Sn4S7Se (Cm) / HISS / theoretical lowest direct bandgap: 2.066 eV
Ni2AgCuIn2 (P3m1), -3% biaxial strain in the (11-20) plane, other dimensions held / DFT (r2SCAN) (remark: without LO-TO splitting) / ω_max(Γ): 240 cm^-1
rhombohedral cobalt rhodium oxide (Co3RhO8) (R-3m) / DFT (r2SCAN) (remark: doubtful: it includes the strain energy of another functional's geometry) / mixing energy relative to CoO2 and RhO2 in the R-3m structure: 17.81 meV per atom
cubic intermetallic ScZrRuFe (F-43m), -0.75% isotropic strain within the (001) plane / DFT (r2SCAN) (remark: without LO-TO splitting) / ω_max(Γ): 271 cm^-1
monoclinic ordered InSb0.75P0.25 (Cm), +2% axial strain along [001] at fixed cross-section / DFT (r2SCAN) (remark: doubtful: differences from other cells or methods may come from unequal k-meshes, smearings or other settings; without LO-TO splitting) / ω_max(Γ): 275 cm^-1
rhombohedral ordered Ba0.25Ca0.75Ge2 (R32), under uniaxial strain of -3% in the [0001] direction / DFT (LDA) / strain energy: 5.887 meV per atom / uniaxial stress (+ tensile, − compressive): -2.688 GPa
tetragonal magnesium indium sulfide (MgIn2S4) (I-42m) / DFT (r2SCAN) / min. optical phonon freq. at Γ (imag. as negative): 77.44 cm^-1 / average high-frequency dielectric constant: 4.882 / static refractive index n(0) averaged over directions: 2.209 / extraordinary minus ordinary refractive index: -0.084
monoclinic potassium gold sulfide (KAuS3) (C2/c) / hybrid DFT (HSE06) / volume per atom: 29.8 Å³ per atom
orthorhombic ordered Sn0.5Ge0.5 (Pmna), under uniaxial strain of +1% in the [010] direction / DFT (PBEsol) / density of states within about 0.2 eV of the Fermi energy: 0.109 states/eV per atom / strain energy: 0.617 meV per atom / uniaxial stress (+ tensile, − compressive): 0.770 GPa
trigonal calcium manganese phosphide (CaMn2P2) (P-3m1), +1.5% axial strain along [0001] at fixed cross-section / DFT (r2SCAN) / magnetic moment per atom: 1.25 μB/atom
HfSeH2 (R3m), -2.25% biaxial strain in the (0001) plane, other dimensions held / vdW-DF3-opt1 (remark: without LO-TO splitting) / ω_max(Γ): 1516 cm^-1
rhombohedral thallium tungsten oxide (Tl6WO12) (R-3) / DFT (PBEsol) / volume per atom: 13.6 Å³ per atom